polar orthorhombic (space group No. 29) HfO2 with Mg on 3.12% of cation sites, compensating V_O on 1.56% and uncompensated V_O on 1.56% of O sites, cell relaxed to zero stress, single Hf31MgO62 SQS, all units switched together via the tetragonal structure; DFT (LDA) (remark: not checked against measurements); ferroelectric switching barrier: 69.1 meV per formula unit; energy of the switched state relative to the initial state, with the dopant sites unchanged: 18.3 meV per formula unit; spontaneous polarisation along c, taken as half the switched charge: 52.9 μC/cm2
wurtzite GaN (0001) slab model (space group P63mc, 7 cation layers, no substrate), (2×2) cell, OH⁻(ads) on the (+) face, H⁺(ads) on the (−) face, 3 of each per 35 Å²; r²SCAN+rVV10 (remark: not checked against measurements); mean bond distance from N to its 3 nearest-neighbor cations at the surface the polarization points away from: 1.88 Å; mean net atomic charge from Bader analysis for nitrogen bonded to 3 cations on the face at the negative end of the polarisation: -1.60 e; average bond length of NH coordinated to 3 cations on the negatively polarized surface: 1.96 Å; average Bader charge of NH coordinated to 3 cations on the negatively polarized surface: -1.10 e
HfO2 (amorphous, 6.7 surface F per nm²), C atom (bonded to 3 H and In; C-In 2.19 Å) of intact adsorbed InMe3, surface coverage 0.84 nm⁻²; HSE06 ΔSCF on r²SCAN+rVV10 geometries (remark: not checked against measurements; one small patch, and a learned potential made the glass; the surface is metastable, as it has a lower form); C 1s binding energy shift with respect to C bound to 3 H and one In in gaseous trimethylindium: -0.16 eV
cleavage of Si-O in Si(OH)3-OC(O)CH3 (cluster model for deposited SiO2) by anionic OH⁻, in water, explicit solvation by 3 further H2O, 1 mol dm⁻³ etchant, by an associative mechanism; PBE0-D3(BJ)/SMD//B3LYP-D4 (remark: this method missed its lab check); largest free energy barrier at 25 °C measured from the reactants or any preceding minimum: 54.8 kJ/mol; log10(k_Eyring/s⁻¹) per bond at 25 °C with 1 mol/L etchant: 3.2
wurtzite AlN with As on 2.08% of the anion sites, stress-free, Al48N47As cell; DFT-PBEsol; static dielectric constant perpendicular to c at fixed strain: 8.50; static dielectric constant along c at fixed strain: 10.25
β-Si3N4(10-10) with surface group densities of 4.5 nm⁻² for NH2 and 4.5 nm⁻² for NH, etch step (*N)3Si(NH2) + HF(g) + NH3(g) → (*N)3SiF + NH3(g) + NH3(g) (HF replacing NH2, with NH3 as the proton's relay), simulation box with 1.32 nm² in-plane area; HSE06-D3(BJ)//r²SCAN+rVV10 with a ωB97M-V cluster correction (remark: not checked against measurements; a proton is already shared or passed in the adsorbed state); pre-reaction coadsorption energy of the two molecules (negative values indicate binding): -1.34 eV
amorphous InGaZnO4 with 6.9 OH per nm², band of the symmetric Si-Cl stretch of Cl bonded to Si (mixed with the skeletal bend at Si bonded to Cl, two O and Si; one mode per cell) at the reacting site after the step O-H* + O-Si(SiCl3)Cl2* → (O)2Si(SiCl3)Cl* + HCl (earlier: Si2Cl6 binds at O-H and loses Cl as HCl; SiCl3 = trichlorosilyl), 1.2 nm² cell; r²SCAN+rVV10 (remark: one small patch, and a learned potential made the glass; the product may have lower forms); mean internuclear distance r of the bonds taking part in the stretch: 2.048 Å; Cartesian interatomic force constant along the bond: 14.9 eV/Å²
amorphous Ga-Zn-O with Ga:Zn = 1:1, O atom (bonded to 2 Ga and 1 Zn; 3.01 Å from the defect) at an O vacancy holding two H (charge +2; as one H on metal and a hydroxyl; the missing O was bonded to 2 Ga and 1 Zn; nearest metals Zn at 1.7 Å, Ga at 1.8 Å, Ga at 3.0 Å, Ga at 3.1 Å and Ga at 3.6 Å); DFT-r2SCAN (remark: such values missed their lab check; a learned potential made the glass; includes a lasting rearrangement of the glass); ¹⁷O quadrupole coupling C_Q (eQV_zz/h): 4.93 MHz; EFG asymmetry parameter η: 0.09
low quartz (SiO2), N(O)-Hf(Si) associate, charge +2, spin 1/2, about C1 symmetry, nucleus: O with 1 N at 1.32 Å and 1 Si at 1.74 Å, 1.32 Å from the atom with the most spin; r²SCAN on HSE06 geometries; electric quadrupole interaction constant eQV_zz/h of O-17: -12.8 MHz; Voronoi atomic spin population ρ: 0.283 electrons
amorphous In-Ga-O with In:Ga = 1:5, Ga atom (bonded to 3 O and 1 H; to 4 O without the defect; 1.75 Å from the defect) at an O vacancy holding one H (charge +1; as H on metal; the missing O was bonded to 3 Ga; nearest metals Ga at 1.9 Å, Ga at 2.2 Å, Ga at 2.5 Å, Ga at 3.4 Å and Ga at 3.4 Å); DFT-r2SCAN (remark: such values missed their lab check; a learned potential made the glass; includes a lasting rearrangement of the glass); ⁷¹Ga quadrupolar coupling constant C_Q: 24.1 MHz; EFG asymmetry parameter η: 0.58
C (space group Fd-3m), Sn on C's site next to a vacancy of C, net spin 1 μB at charge -1 and 0 μB at charge -2; DD-r²SCAN; ε(-/2-) − E_v: 3.20 eV; E_c − ε(-/2-): 2.39 eV
solid Tm(C2H12B2N)3(thf) (C2H12B2N has SMILES [BH3-][N+]([BH3-])(C)C), molecular crystal in the P21/c structure, primitive cell of 4 formula units; r²SCAN-D4//rev-vdW-DF2 (remark: the same calculation in rev-vdW-DF2 missed its lab check on differences between like compounds; melting and decomposition are ignored; this method overstates metal-organics' vapor pressures, on average over tenfold); decimal logarithm of the saturated vapour pressure in Pa at 25 °C: -4.6; decimal logarithm of the saturated vapour pressure in Pa at 200 °C: 3.6; decimal logarithm of the saturated vapour pressure in Pa at 250 °C: 5.0; decimal logarithm of the saturated vapour pressure in Pa at 300 °C: 6.1; T_sub(P_vap = 1 Torr): 427 K
InP (indium phosphide), N(i) center, neutral charge state with 1 unpaired electron; r²SCAN + T-matrix and Boltzmann transport (remark: this method missed its lab check; leaves out scattering by the defect's spin or reorientation; rough, as an atom is too loosely held to be harmonic); phononic thermal conductivity at 300 K with 1 × 10¹⁷ defects per cubic centimeter: 63.8 W/mK; lattice thermal conductivity κ_L (300 K, 1e18 defects/cm³): 60.6 W/mK; κ_L at 300 K with 1 × 10¹⁹ defects/cm³: 45.8 W/mK; lattice thermal conductivity at 300 K for a defect concentration of 1 × 10²⁰ cm⁻³: 24.3 W/mK; κ_lat(300 K) at a defect concentration of 1×10²¹ cm⁻³: 10.8 W/mK
gaseous (CF3)2CO, name: hexafluoroacetone; G0W0@ωB97X-D3(BJ)//ωB97X-D3(BJ) (remark: not checked against measurements); negative of the energy of occupied level 16 relative to vacuum, counted from the highest, degenerate levels grouped: 39.2 eV
pristine bixbyite-type In2O3(111), surface In atom (bonded to 5 O, and to F of the adsorbate; 1.2 Å below the adsorbate-free surface's top heavy atom; one of 4 alike) beside reacted ClF3 (split into ClF2 (on In and O) and F (on In)), surface coverage 0.56 nm⁻²; PBEsol ΔSCF on r²SCAN+rVV10 geometries (remark: its lab check passed, but had no case like this; its calibration, in a metal, may not carry over; other products may be lower); E_B(In 3d5/2) (adsorbate-free surface E_vac = 0, calibrated to one experimental line): 449.41 eV
bare Nb(110) substrate, ordered monolayer of the carboxylic acid C13H26O2 (R-COOH → RCOO* + ½ H2, R = dodecyl), 4.34 × 10¹⁴ molecules/cm², 1 per cell; BEEF-vdW on rev-vdW-DF2 geometries (remark: not checked against measurements; a carboxylate has bent over, and binds through its carbon too); grafting energy per molecule from the vapour onto the ungrafted surface (favourable when negative): -3.42 eV
amorphous In-Ga-Zn oxide (In:Ga:Zn = 5:1:6), O atom (neighbours In at 2.06 Å (which has 6 O), In at 2.08 Å (5 O), In at 2.14 Å (6 O); 3.62 Å from the defect) at an O vacancy (charge 0; the missing O was bonded to 4 Zn; nearest metals Zn at 1.5 Å, Zn at 1.6 Å, Zn at 1.7 Å, Zn at 2.9 Å and Zn at 3.2 Å), 1 eV broadening, energy scale calibrated to ZnO's measured peak; r²SCAN with half a core hole (remark: such values missed their lab check; a learned potential made the glass); E_onset (O K-edge, σ = 0.25 Mb): 531.19 eV; normalized first moment of the O K-edge XAS spectrum over 528–548 eV: 538.42 eV; photon energy of the 1st of 2 absorption maxima at the oxygen K edge: 533.4 eV; O K-edge XAS peak position (peak 2 of 2): 537.7 eV
ZnO:Y with compensating cation vacancies, layered hexagonal with the layers fixed flat, cation-site fractions 8.33% Y and 4.17% vacant, 0 GPa, Zn42Y4O48 quasirandom supercell, single configuration; DFT (LDA) (remark: not checked against measurements); a-axis length: 3.410 Å; c-axis length: 4.434 Å
unsaturated bond on a Si atom bonded to three other Si atoms, close to the interface of HfO2 on Si(001), 0.7 Å into the Si from interface 2, the lower (001) face of Si against HfO2, total charge 0, reaction: Si-H + NH3 → Si-NH2 + H2; HISS + transition-state theory with a kT/h prefactor (remark: one path at one site in one model; an end point may not be fully relaxed; more than one step, with one saddle converged; not checked against measurements); log10(k_f/s⁻¹) with zero-point energy correction at 125 °C: -1.5; log10(k_f/s⁻¹) with zero-point energy correction at 400 °C: 4.6
alpha-Al2O3 (space group R-3c, no. 167), Mg(Al)-Ge(Al) associate, charge +1, spin 1/2, about C1 symmetry, nucleus: O with 4 Al at 1.86 to 1.97 Å, 2.45 Å from the atom with the most spin; DFT-HSE06 (remark: HSE06, which gave the structure, may spread the hole too far); smallest-magnitude principal value of the ¹⁷O hyperfine tensor: 4.52 MHz; ¹⁷O A-tensor eigenvalue of intermediate magnitude: 4.63 MHz; largest-magnitude principal value of the ¹⁷O hyperfine tensor: -36.5 MHz; A_iso^core(¹⁷O): 11.2 MHz
amorphous oxide with a metal composition of In:Ga:Zn = 3:2:1, O atom (bonded to 2 In and 1 Ga; 3.04 Å from the defect) at interstitial H (charge -1; as a hydroxyl; nearest metals Ga at 2.6 Å, Ga at 2.6 Å, In at 2.6 Å, Ga at 2.6 Å and In at 2.7 Å); LAK on r²SCAN geometries (remark: such values missed their lab check; a learned potential made the glass; it may ionize in a larger cell; metals trap two of the electrons, and in HSE06 such forms are almost never as stable as charge +1); ¹⁷O quadrupole coupling C_Q (eQV_zz/h): 4.63 MHz
wet-etch reaction in which liquid water breaks the Ge-Ge bond of germanium modeled as a Ge(GeH3)(OH)2-GeH3 cluster, model with 6 extra explicit waters, reacting directly in pure water without forming an adduct; ωB97M-V/SMD//B3LYP-D4 (remark: this method missed its lab check); Gibbs free energy of the reactant complex relative to the separated reactants at 25 °C: 8.3 kJ/mol; G(TS1) − G(separated reactants) for Ge–O formation, Ge–Ge cleavage and H transfer at 25 °C: 129.6 kJ/mol; Gibbs free energy change from the separated reactants to the bond-cleaved intermediate bearing a new group on the central atom at 25 °C: 126.3 kJ/mol; Gibbs free energy change from the separated reactants to the product complex at 25 °C: 3.9 kJ/mol
amorphous In-Ga-O with In:Ga = 3:1, Ga atom (neighbours O at 1.82, 1.85 and 1.87 Å; H at 1.57 Å; nearest metal In at 3.24 Å; 1.57 Å from the defect) at interstitial H (charge -1; as H on metal; nearest metals Ga at 1.6 Å, In at 2.4 Å, In at 3.1 Å, In at 3.3 Å and Ga at 3.6 Å); LAK ΔSCF on r²SCAN geometries (remark: not checked against measurements; a learned potential made the glass; usually not the lowest form at this charge; includes a lasting rearrangement of the glass; without the cell's charged background, about 0.2 eV higher per unit of positive charge); Ga 2p XPS binding energy shift vs. the mean over Ga atoms in the defect-free film: 0.04 eV
diamond cubic Si (space group Fd-3m), Pt on Si's site next to Se on Si's site, net spin 0 μB at charge +2 and 1 μB at charge +1; HISS (remark: such values missed their lab check); Franck–Condon relaxation energy in charge state +2 after a vertical transition from charge state +1: 0.15 eV; mean number of phonons emitted (Huang–Rhys factor) on relaxing in charge state +2 from the charge +1 geometry: 7.2; 1D effective phonon energy ħΩ, charge +2, +2/+1 CCD: 21 meV; Franck–Condon relaxation energy in charge state +1 after a vertical transition from charge state +2: 0.14 eV; mean number of phonons emitted (Huang–Rhys factor) on relaxing in charge state +1 from the charge +2 geometry: 7.0; 1D effective phonon energy ħΩ, charge +1, +2/+1 CCD: 21 meV